Within optB88-vdW, TiCoSn (space group F-43m) is found to have a local spin moment on Ti of 0.26 μ_B and a local spin moment on Co of 0.32 μ_B.